Calculated properties

(110)-oriented FeNi2O4 surface (space group Fd-3m), top layer half a plane of O, then half a plane of Ni, half a plane of O and NiFeO2 | DFT-r2SCAN | outward displacement of the outermost O atoms relative to the slab centre -0.20 angstrom
(10-11)-oriented VCaO3 surface (space group R-3c), top layer CaO, then O and, on the other side, top layer O, then V | DFT-r2SCAN | averaged surface energy E_surf 1.23 J/m^2 | average isotropic surface stress (positive = tensile) -2.3 N/m
(101)-oriented Ti2CuLa5O7S5 surface (space group Pnma), top layer S (out of LaS), then La (out of LaS) and OS, from the bulk band edges | DFT-HSE06 | valence band maximum below the vacuum level 5.48 eV
DyRbO2 (space group R-3m), point defect Mn_Dy | r2SCAN with HSE06 band edges | PL band width W(300 K) for electron capture by the +1 state 0.79 eV
(110)-oriented Ir3Y2Si5 surface (space group Ibam), top layer half a plane of Y, then Si and, on the other side, top layer half a plane of Y, then 2 Si | DFT-r2SCAN | averaged surface energy E_surf 1.89 J/m^2 | average isotropic surface stress (positive = tensile) 0.8 N/m
(110)-oriented rock salt AgCl surface (space group Fm-3m), top layer AgCl, then AgCl, from the bulk band edges | DFT-HSE06 | electron affinity χ 4.75 eV; vs lab value: AgCl (Fm-3m): electron affinity = 3 eV
Al3Ti (space group I4/mmm), dilute Rh dopant | DFT-r2SCAN (remark: it replaces Ti; with a chemical potential of -1.75 eV for the replaced atom) | solution energy relative to the elemental solute -1.71 eV
A-site-ordered perovskite Ru4Cu3CaO12, neutral point defect V_Ru, Ru-rich | DFT-r2SCAN | ΔE_f without atomic relaxation 4.30 eV | ΔM_net 2 μ_B